Simulation summary

Crystal & Case & Functional & Remark & Result \\
\hline
HF2⁻-mediated Si–N bond breaking in the Si(NH2)2(OH)-NHSiH3 cluster model of silicon nitride in water & associative attack at 1 molar etchant, with 3 more water molecules included explicitly & ωB97M-V/C-PCM//B3LYP-D4 & this method missed its lab check & ΔG(separated reactants → reactant complex) at 25 °C 23.3 kJ/mol; Gibbs free energy of the first transition state (Si-F bond formation) relative to the separated reactants at 25 °C 52.6 kJ/mol; ΔG for forming the first intermediate, an adduct, from the separate reactants at 25 °C -19.8 kJ/mol; relative free energy at 25 °C of the adduct formed as the second intermediate, with the sum of the isolated reactants set to zero 56.9 kJ/mol; ΔG(separated reactants → adduct IM3) at 25 °C 19.1 kJ/mol; Gibbs free energy of the product complex relative to the separated reactants at 25 °C -35.0 kJ/mol \\
aqueous cleavage of the Si-O bond of Si(OH)2-O in the ring Si(OH)2O(SiH2O)3 (a cluster model of SiO2) by HF2⁻ & associative attack at 1 molar etchant, with 3 more water molecules included explicitly & PBE0-D3(BJ)/SMD//B3LYP-D4 & this method missed its lab check & ΔG(separated reactants → reactant complex) at 25 °C 10.1 kJ/mol; Gibbs free energy of the first transition state (Si-F bond formation) relative to the separated reactants at 25 °C 50.2 kJ/mol; ΔG(INT) vs. separated reactants (adduct, 25 °C) 35.3 kJ/mol; ΔG‡ of the second TS (Si–O scission with H transfer, 25 °C) measured from the separated reactants 44.4 kJ/mol; Gibbs free energy of the product complex relative to the separated reactants at 25 °C 12.4 kJ/mol \\
aqueous-phase oxidation by H2O2 of the Si-H bond in silicon modeled as a Si(SiH3)3-H cluster & reactants plus 3 explicit H2O, etchant conc. 1 M, multistep oxidative route & DLPNO-CCSD(T)/CBS//B3LYP-D4 plus ωB97M-V/SMD solvation & this method missed its lab check & ΔG(separated reactants → reactant complex) at 25 °C 32.9 kJ/mol; G_rel of the 1st TS (Si–O formation with 2-fold H transfer, 25 °C, separated reactants as reference) 131.9 kJ/mol; ΔG(INT) vs. separated reactants (adduct, 25 °C) 130.3 kJ/mol; Gibbs free energy of TS2 (H–O bond formation, Si–H and O–O bond cleavage) relative to the separated reactants at 25 °C 156.3 kJ/mol; Gibbs free energy of the product complex relative to the separated reactants at 25 °C -382.5 kJ/mol \\
the aqueous cleavage of the Ge-Si bond of Ge(SiH3)(OH)2-SiH3 (a cluster model of SiGe) by water & 3 further explicit waters, in pure water, associative path & LC-ωPBE-D3(BJ)/SMD//B3LYP-D4 & this method missed its lab check & ΔG(separated reactants → reactant complex) at 25 °C 8.9 kJ/mol; ΔG for forming the first intermediate, an adduct, from the separate reactants at 25 °C 105.3 kJ/mol; Gibbs free energy of TS2 (Ge–Si bond cleavage) relative to the separated reactants at 25 °C 170.8 kJ/mol; ΔG(separated reactants → Int2) at 25 °C, with the bond cleaved and a new substituent on the central atom 162.3 kJ/mol; Gibbs free energy of the product complex relative to the separated reactants at 25 °C -6.3 kJ/mol \\
aqueous cleavage of the Si-O bond of Si(OH)2-O in the ring Si(OH)2O(SiH2O)4 (a cluster model of SiO2) by water (helped by H3PO4) & associative attack at 1 molar etchant, with 3 more water molecules included explicitly & ωB97M-V/SMD//B3LYP-D4 & this method missed its lab check & ΔG(separated reactants → reactant complex) at 25 °C 9.8 kJ/mol; Gibbs free energy of the first transition state (Si-O bond formation) relative to the separated reactants at 25 °C 64.1 kJ/mol; ΔG for forming the first intermediate, an adduct, from the separate reactants at 25 °C 50.2 kJ/mol; relative free energy at 25 °C of the adduct formed as the second intermediate, with the sum of the isolated reactants set to zero 86.2 kJ/mol; Gibbs energy of the third activated complex (breaking of the Si-O bond and transfer of H) minus that of the separated reactants at 25 °C 88.8 kJ/mol; Gibbs free energy of the product complex relative to the separated reactants at 25 °C 33.2 kJ/mol \\
Zn-O bond cleavage in Zn(OH)(H2O)2-OGa(OH)2(H2O) (a cluster model for In, Ga, Zn or Sn oxides such as IGZO or ITO) by aqueous HCl & 1 M pre-complexed etchant, +3 explicit H2O, new metal-ligand bond forms first & r²SCAN-D4/SMD//B3LYP-D4 & this method missed its lab check; includes the metal's uptake of water; the metal may hold too few waters; forms with a further bridge, which can be much lower, were left out & ΔG(separated reactants → reactant complex) at 25 °C -63.3 kJ/mol; Gibbs free energy of the first transition state (Zn-Cl bond formation) relative to the separated reactants at 25 °C -47.7 kJ/mol; Gibbs free energy of the intermediate (bond intact, new non-water ligand on the metal) relative to the separated reactants at 25 °C -78.6 kJ/mol; Gibbs free energy of TS2 (Zn–O bond cleavage) relative to the separated reactants at 25 °C -56.8 kJ/mol; Gibbs free energy of the product complex relative to the separated reactants at 25 °C -74.0 kJ/mol \\
the aqueous cleavage of the Si-Si bond of Si(SiH3)F2-SiH3 (a cluster model of silicon) by HF & 4 further explicit waters, etchant at 1 mol/L, associative path & r²SCAN-D4/SMD//B3LYP-D4 & this method missed its lab check & ΔG(separated reactants → reactant complex) at 25 °C 22.4 kJ/mol; Gibbs energy of activation for TS1 measured from the separated reactants (Si-F formation and H transfer, 25 °C) 22.8 kJ/mol; ΔG(INT) vs. separated reactants (adduct, 25 °C) 9.5 kJ/mol; Gibbs free energy of TS2 (Si–Si cleavage with 2 H transfers) relative to the separated reactants at 25 °C 60.0 kJ/mol; Gibbs free energy of the product complex relative to the separated reactants at 25 °C -98.6 kJ/mol \\
the aqueous oxidation of the Si-Si bond of SiH(SiH3)2-SiH3 (a cluster model of silicon) by ClO⁻ & 3 further explicit waters, etchant at 1 mol/L, one-step oxidation & r²SCAN-D4/SMD//B3LYP-D4 & this method missed its lab check & ΔG(separated reactants → reactant complex) at 25 °C 37.8 kJ/mol; Gibbs energy of the transition state relative to the separated reactants (2 Si-O bonds form, Si-Si breaks and O-Cl breaks, 25 °C) 31.4 kJ/mol; Gibbs free energy of the product complex relative to the separated reactants at 25 °C -424.5 kJ/mol \\